Simulation summary

We ran SCAN on A15 Nb3Ga and found that its density of states within about 0.4 eV of the Fermi level is 1.163 states/eV per atom.
When a (1 0 0)-oriented surface of B11 TiAu (space group No. 129) (5.0 Å thin film) is calculated with HSE06, the density of states within about 0.2 eV of the Fermi level is 0.992 states/eV per atom.
When neutral interstitial P in B1 P1 Se4 (space group No. 82) (30-atom simulation cell) is calculated with HSE06 (remark: doubtful: the run may have ended in a false, metastable or unconverged electronic or spin state), the computed widest gap near the Fermi level is 1.510 eV, the computed gap between filled and empty levels is 0.000 eV, the net spin moment of the cell is 0.000 μB and the largest spin moment on one atom is 0.000 μB.
We ran SOGGA11 on an Y dopant on a Np site in In3 Np1 (space group No. 221) (1/8 substitution) (remark: doubtful) and found that its substitution energy is -3.43 eV.